Task: estimate the rev-vdW-DF2 on r2SCAN+rVV10 geometries result for one Ar atom in glassy Sc2O3 (guest in the most stable position of one cell, its centre 0.81 Å from the nearest atom of the empty glass, nearest guest–host pair Ar–O at 2.64 Å) (remark: not checked against measurements; a learned potential made the glass; bonds of the glass change).
Answer: gas insertion energy E_ins (w.r.t. the free gas, negative for binding) 2.23 eV

Task: estimate the RPBE//rev-vdW-DF2 result for *Hf(NH3)I3 → *Hf(NH2)I3 + *H on the Hf/N-terminated HfN(100) facet (remark: this method puts whole depositions too far uphill).
Answer: reaction energy E_rxn, non-interacting separate adsorbates -1.58 eV

Task: estimate the DD-PBE0 on HSE06 geometries result for C on the Si site complexed with Mg at the Si position in 4H-SiC [P63mc] (4H polytype, charge -1, spin 1/2, on the quasi-cubic site of Si and the quasi-cubic site of Si, about C1 symmetry, nucleus: Si with 4 C at 1.86 to 1.93 Å, 1.93 Å from the atom with the most spin, mean of 2 alike).
Answer: atomic spin population (Voronoi partitioning) 0.006 electrons

Task: estimate the PBEsol ΔSCF on r2SCAN+rVV10 geometries result for a surface F atom (bonded to Hf, and to Hf of the adsorbate; level with the adsorbate-free surface's top heavy atom; one of 2 alike) beside intact adsorbed HfI4 on fluorinated (-111) facet of m-HfO2 (θ_F = 18.3 nm⁻²) (coverage = 0.76/nm2) (remark: its lab check passed, but had no case like this; the surface is metastable, as it has a lower form; at best metastable, as a reacted form is lower; a bond of the surface opens).
Answer: EB(F 1s) (adsorbate-free surface E_vac = 0, calibrated to one experimental line) 691.92 eV

Q: What does r2SCAN give for GeTe [R3m] (polar rhombohedral structure, in compression along [0001], other stresses relaxed)?
A: The lowest phonon frequency at 4% compressive strain (small-supercell wavevectors, translational modes excluded, negative if imaginary) is 1.66 THz and the lowest phonon frequency at 6% compressive strain (small-supercell wavevectors, translational modes excluded, negative if imaginary) is 1.54 THz.

Task: estimate the HSE06 ΔSCF on r2SCAN+rVV10 geometries result for a surface O atom (bonded to Cu, and to C and Al of the adsorbate; 1.1 Å above the adsorbate-free surface's top heavy atom) beside reacted AlMe2Cl (split into CH3AlCl (on Cu and O) and CH3O (with O from the slab, with no bond to the surface)) on clean Cu2O(111) surface (coverage = 0.81/nm2) (remark: its lab check passed, but had no case like this; another termination may be more stable; the surface is metastable, as it has a lower form; other products may be lower).
Answer: EB(O 1s) (adsorbate-free surface E_vac = 0, calibrated to one experimental line) 537.56 eV and ΔBE(O 1s) vs. the substrate peak 1.88 eV

Q: What does r2SCAN give for Hf on La's site next to Sr on La's site in hexagonal La2O3 [P-3m1] (charge 0, on the O site with 4 La at 2.37 to 2.45 Å)?
A: The Bader charge of one La atom 3.1 Å from the defect center is 2.08 e, the Bader charge of one O atom 3.5 Å from the defect center is -1.42 e, the Bader charge of one La atom 3.6 Å from the defect center is 2.08 e, the mean QTAIM charge q(O) of 2 atoms 3.9 Å from the centre of the defect is -1.40 e, the Bader charge of one La atom 4.6 Å from the defect center is 2.08 e and the Bader charge of one La atom 4.7 Å from the defect center is 2.09 e.

Task: estimate the ωB97M-V/C-PCM//B3LYP-D4 result for Si–Ge bond oxidation in Si(OH)3-Ge(GeH3)3 (SiGe cluster model) by aqueous H2O2 (pathway other than the lowest located, oxidation via two or more elementary steps, 3 additional waters treated explicitly, 1 molar etchant) (remark: this method missed its lab check; probably too high, as this functional overestimates saddles with a long O-O bond; ωB97M-V's barriers for Ge and SiGe are far above those from measured etch rates).
Answer: effective activation Gibbs energy at 25 °C (maximum rise above the lowest preceding minimum, reactants included) 106.7 kJ/mol

Task: estimate the harmonic transition-state theory on optB88-vdW//rev-vdW-DF2 result for the reaction SiH4* + Cl* → SiH3* + HCl* on Si/Ti-terminated C54-TiSi2(131) (axes a < b < c) (remark: the same calculation in rev-vdW-DF2 missed its lab check on barriers; the path's real top is probably higher; probably too high; only an estimate, as no saddle converged; a reactant or product has no intact minimum).
Answer: log10 of the site-normalized forward rate constant in s⁻¹ at unit coverages, 200 °C -5.9, log10 of the site-normalized forward rate constant in s⁻¹ at unit coverages, 300 °C -2.3 and log10 of the site-normalized forward rate constant in s⁻¹ at unit coverages, 400 °C 0.2

Q: What does r2SCAN give for an Au atom dissolved interstitially in amorphous Ru80P20 (inserted into the largest voids, then relaxed, average over sites) (remark: this method missed its lab check; a learned potential made the glass; other atoms move most in some hops; single hops understate the barrier to diffusion)?
A: The lowest barrier for a single hop is 1.61 eV.

Q: What does r2SCAN molecular dynamics give for the recoil ejection of F from the surface of AlN(0001), with NH2 on three in four of the top Al atoms and NH3 on the rest, then modified (NH2 replaced by F: 1.0 per nm²) (kick along the outward normal to the F atom, which has 1 F-Al bond to the surface and lies 0.80 Å below the highest atom, 1.00 nm² cell at 0 K, one trajectory after a recoil of 9.106 eV)?
A: The F height change z(5.73 fs) − z(0) is 0.54 Å, the F height change z(11.92 fs) − z(0) is 1.07 Å, the F height change z(17.45 fs) − z(0) is 1.52 Å, the F height change z(24.54 fs) − z(0) is 2.06 Å, the F height change z(30.85 fs) − z(0) is 2.51 Å and the F height change z(38.91 fs) − z(0) is 3.04 Å.

Q: What does RPBE + harmonic transition-state theory on rescaled r2SCAN geometries and vibrations give for F interstitial migration in Ta5N6 [P63/mcm] (∥ [001] (fastest axis), P_F2 = 1 bar, hypothetical dilute solid solution with no compound formed) (remark: not checked against measurements; the real crystal is probably full of vacancies, unlike this ideal one; one saddle of the network is mostly a move of host atoms, with an assumed prefactor)?
A: The log10 P (permeability in atoms/m/s, T = 100 °C) is -19.1, the log10 P (permeability in atoms/m/s, T = 400 °C) is -2.8 and the log10 P (permeability in atoms/m/s, T = 800 °C) is 4.8.

Q: What does HSE06+D3(BJ) give for a single O vacancy near where noncrystalline Al2O3 meets the (001) face of SnO (d = 2.8 Å from interface 2 into SnO, NN: 4 Sn) (remark: one site in one model)?
A: The net spin moment, q = +2 is 0.00 Bohr magnetons and the minimum Sn–Sn distance across the vacancy (q = +2) is 3.86 Å.

Task: estimate the CCSD(T)//ωB97X-D3(BJ) result for the gas-phase conversion of HfI4 to Hf(HCOO)I3 via protonolysis by HCOOH with release of HI (remark: the same calculation in ωB97M-V missed its lab check on transition metals' reaction enthalpies).
Answer: H(products) − H(reactants) at 298 K -14.6 kJ/mol

Q: What does r2SCAN give for Mo2C [Pbcn] (ζ-Fe2N structure type, a < c < b setting, uniaxial tensile stress along [001] with all other stress components relaxed to zero)?
A: The small-strain Young's modulus is 389 GPa.

Task: estimate the r2SCAN on r2SCAN+rVV10 geometries result for a free-standing (101)-oriented anatase TiO2 film (I41/amd, 6 cation layers thick) (2×1 lateral cell (39 Å²), no adsorbates, 1 substitutional La at Ti sites and 1 H_i, dopants in cation layer 1 from the surface) (remark: the same calculation in r2SCAN+rVV10 missed its lab check).
Answer: ΔE_seg referenced to the film's central layers (negative if exothermic) -1.426 eV per La

Task: estimate the r2SCAN result for interstitial H near the interface of SiO2 on Si0.75Ge0.25(110) strained to Si (9.5 Å into the Si0.75Ge0.25 from interface 2, bonded to 2 Si at charge +1, bonded to 1 Si at charge -1, Fermi level at the VBM of Si0.75Ge0.25, against H2 molecules) (remark: one site in one model; not checked against measurements).
Answer: formation energy (q = +1) 1.27 eV, formation energy (q = 0) 1.72 eV and formation energy (q = -1) 1.83 eV

Q: What does HSE06-D3(BJ)//r2SCAN+rVV10 give for the ligand transfer F* + HCOOH → HCOO* + HF, which hands HCOO to a top In atom (originally bonded to 6 F) on (01-12) InF3 (surface unit cell of 1.17 nm²) (remark: not checked against measurements; the product has a lower form)?
A: The reaction energy from the separated reactants to the separated products is 0.07 eV and the desorption energy (E_des) of the gas-phase product is 0.34 eV.

Task: estimate the ωB97M-V//ωB97X-D3(BJ) result for the exchange reaction HfH(CH3O)3(g) + AlH3(g) → HfH2(CH3O)2(g) + AlH2(CH3O)(g) (remark: not checked against measurements).
Answer: H(products) − H(reactants) at 298 K 44.4 kJ/mol, ΔrG(100 °C, 1 bar) 31.2 kJ/mol, ΔrG(200 °C, 1 bar) 26.5 kJ/mol, ΔrG(300 °C, 1 bar) 21.5 kJ/mol and ΔrG(400 °C, 1 bar) 16.4 kJ/mol

Q: What does r2SCAN+rVV10 give for the (001) surface of α-PbO2-type (Pbcn) TiO2 (Δμ_H2O = -1.0 eV (vs. the gas-phase H2O molecule, 0 K), most stable termination identified) (remark: this method missed its lab check)?
A: The Es is 1.11 J/m².

Task: estimate the r2SCAN+rVV10 on rev-vdW-DF2 geometries result for an ordered monolayer of the phosphonic acid C4H11O3P (R-PO(OH)2 → RPO3H* + ½ H2, R = butyl) on clean Ti(0001) (3.37 molecules/nm², 1 per cell) (remark: not checked against measurements; r2SCAN+rVV10's magnetism here may be an artefact).
Answer: bare-surface work function Φ0 4.63 eV

Task: estimate the PBEsol (partly with r2SCAN force constants) + T-matrix and Boltzmann transport result for an interstitial Cr atom in c-BN (electrically neutral, 1x10^20 defects/cc) (remark: the same calculation in r2SCAN missed its lab check; may not be converged in the phonon mesh; from a small supercell, whose images affect the defect strongly; rough, as a distortion around the defect is nearly unstable).
Answer: 300 K lattice thermal conductivity with phonon MFPs boundary-limited to 20 nm 47.2 W/(m K), 300 K lattice thermal conductivity with phonon MFPs boundary-limited to 100 nm 90.9 W/(m K) and 300 K lattice thermal conductivity with phonon MFPs boundary-limited to 1000 nm 126 W/(m K)

Task: estimate the PBEsol ΔSCF on r2SCAN+rVV10 geometries result for a surface Al atom (bonded to 7 Al, and to O and C of the adsorbate; 0.3 Å above the adsorbate-free surface's top heavy atom) beside reacted CO2 (split into O (on Al) and CO (on Al)) on bare Al(111) (coverage 0.91 per nm²) (remark: its lab check passed, but had no case like this; other products may be lower).
Answer: Al 2p3/2 binding energy (referenced to the Fermi level, calibrated to one measured line) 73.33 eV and ΔBE(Al 2p3/2) vs. the substrate peak 0.69 eV

Task: estimate the r2SCAN on HSE06 geometries result for Cl on O's site next to N on O's site in beta-Ga2O3 [C2/m] (charge +1, spin 1/2, on the O site with 3 Ga at a mean 1.91 Å and the O site with 3 Ga at a mean 1.87 Å, about C1 symmetry).
Answer: total chlorine spin population 0.01 electrons, total gallium spin population -0.02 electrons, total nitrogen spin population 0.87 electrons and total oxygen spin population 0.14 electrons

Q: What does r2SCAN give for a Zn atom (bonded to 4 O; 3.82 Å from the defect) at an O vacancy (charge 0; the missing O was bonded to 2 In and 1 Zn; nearest metals Zn at 1.2 Å, In at 1.9 Å, In at 2.1 Å, Zn at 3.2 Å and Zn at 3.4 Å) in a-InZnO (In:Zn = 1:3) (remark: such values missed their lab check; a learned potential made the glass)?
A: The ⁶⁷Zn quadrupolar coupling constant C_Q is 29.6 MHz and the EFG asymmetry parameter η is 0.17.

Q: What does optB86b-vdW on r2SCAN geometries give for an interstitial Ge atom in IrO2 [P42/mnm] (remark: not checked against measurements; it pushes an atom of Ir off its site)?
A: The Ge defect formation energy (reference: elemental bulk Ge) is 3.32 eV.

Q: What does LDA on r2SCAN+rVV10 geometries give for a short-circuited TiC(111)/Zn0.67Mg0.33O(0001)/TiC(111) capacitor with a wurtzite film and Ti-terminated electrodes (t = 8 cation layers, cation-ordered alloy (minority species in zigzag chains), TiC (B1) strained to lattice-match the film, monodomain state) (remark: the same calculation in HSE06 missed its lab check; the electrode is strained by up to 6.1%; an interface reacted; carriers spilled into the film in r2SCAN+rVV10, so barriers and fields reflect a pinned band edge, not the interface)?
A: The φBn at the interface where P points from the electrode into the film is -1.02 eV, the electron barrier height for polarization directed toward the interface is -0.05 eV, the EF − EV at the interface that the polarisation points away from is 2.66 eV and the hole barrier height for polarization directed toward the interface is 1.69 eV.

Q: What does PBEsol give for the band of the symmetric Ge-Si stretch of Si bonded to two Cl and two Ge (mixed with the symmetric Si-Cl stretch of Cl bonded to Si; one mode per cell) at the reacting site after the step SiCl2(g) → SiCl2* (at the two atoms of one dimer (bare Ge and bare Ge)) on otherwise H-passivated Si(001)-(2×1) surface (2.4 nm² supercell) (remark: not checked against measurements; the product may have lower forms; less sure, as it couples to atoms that were held)?
A: The IR intensity per cell with the field normal to the surface is 2.3 km/mol.

Q: What does HSE06 give for As at the In position in InAlP2 [P-4m2] (remark: a charge may not be stable)?
A: The lowest thermodynamically stable charge state is -2 e.

Q: What does rev-vdW-DF2 give for the Bi_n cluster (n = 5) adsorbed on a 1T-phase SnS2 monolayer (unreacted with the surface) (remark: the same calculation in r2SCAN+rVV10 missed its lab check)?
A: The heaped or upright minus flat-lying energy difference is -1.38 eV.

Q: What does r2SCAN+rVV10 give for a gain peak (mostly the C-H stretch of CH3 bonded to N) in the infrared difference spectrum (after less before, reacting groups only, field normal to the surface, 20 cm-1 line width) of the step N-H* + Hf(NMe2)4 → N-Hf(NMe2)3* + HNMe2 on (10-10)-oriented β-Si3N4 with 4.5 NH2 and 4.5 NH surface species per nm² (1.3 nm² supercell) (remark: such values missed their lab check in r2SCAN+rVV10; the product may have lower forms)?
A: The harmonic vibrational frequency is 3066 cm^-1.

Task: estimate the LAK on r2SCAN geometries result for an O atom (bonded to 2 Ga and 1 Zn; 3.28 Å from the defect) at an O vacancy (charge +2; the missing O was bonded to 1 Ga and 3 Zn; nearest metals Zn at 2.3 Å, Zn at 2.4 Å, Zn at 2.7 Å, Ga at 3.0 Å and Ga at 3.5 Å) in a-GaZnO (Ga:Zn = 1:2) (remark: such values missed their lab check; a learned potential made the glass).
Answer: ¹⁷O QCC (C_Q) 4.27 MHz